Simulation summary

A N_i^{×} center in Al8CoCuRu2 [P4/mmm] (24-atom host supercell) was studied in DFT-LDA, where its average DOS within approximately ±0.4 eV of the Fermi level equals 0.343 states/eV per atom. CClGa [P-3m1] was studied in DFT-LDA, where its average DOS within approximately ±0.2 eV of the Fermi level equals 0.119 states/eV per atom. Within DFT (PBEsol), a Va_Cu^{×} center in AlCuPt2 [P4/mmm] (32-atom host supercell) is found to have an average DOS within approximately ±0.4 eV of the Fermi level of 0.255 states/eV per atom. Within DFT (PBEsol), a (11-20)-oriented surface of Al2As3Ga [P3m1] (8.0 Å thick) is found to have a surface energy σ of 0.76 J/m2. Within DFT-LDA, C2HfTa [R-3m] is found to have an average DOS within approximately ±0.2 eV of the Fermi level of 0.275 states/eV per atom and an avg. Fermi velocity vF of 7.473 10⁵ m/s. Within DFT (PBE), a (001)-oriented surface of CN2NbTi2 [Immm] (13.7 Å thick) is found to have a vacuum work function of 3.16 eV. Within PET-OMAD-S (machine-learned potential), a (010)-oriented surface of Al3As3Ga2Sb2 [Cm] (4.2 Å thick) is found to have a surface energy σ of 0.55 J/m2. A (111)-oriented surface of fluorite cadmium(II) fluoride (15.6 Å thick) was studied in rVV10, where its conduction band minimum below the vacuum level equals 5.41 eV. Experiment gives CdF2 (fluorite, Fm-3m) an electron affinity of 4 eV (single crystal, photoemission yield). B16LaLu2Y [Pm] was studied in DFT (PBEsol), where its average DOS within approximately ±0.4 eV of the Fermi level equals 0.116 states/eV per atom and its LuLaB8–LuYB8 mixing energy (Pmc21 endmembers as reference) equals 1.842 meV atom⁻¹. Within DFT (PBE), a (100)-oriented surface of α-cadmium sulphate [Pmn21] (13.2 Å thick) is found to have a surface energy σ of 0.32 J/m2. A (11-20)-oriented surface of CuPt-ordered AlAs2Ga (14.0 Å thick) was studied in HSE06@PBE, where its conduction band minimum below the vacuum level equals 4.09 eV. A (0001)-oriented surface of ε-indium(III) sulfide (5.9 Å thick) was studied in DFT-LDA, where its VBM depth below vacuum equals 6.09 eV. The (100) surface of SrZnPF [P4/nmm] (4.0 Å film) was studied in DFT (PBE), where its VBM depth below vacuum equals 4.44 eV. A Cu_Mg center (site 3 of 3) in Mg2O3Zn [P-3m1] (1 out of 16) was studied in r2SCAN meta-GGA, where its substitution energy equals 4.99 eV. AlGa2InO6 [R3] was studied in DFT (PBEsol), where its unit cell dimension a equals 5.088 Å and its cell length c equals 13.48 Å. A (100)-oriented surface of STe2Zn3 [I-4m2] (4.2 Å thick) was studied in HSE06 hybrid DFT, where its computed direct band gap equals 2.752 eV.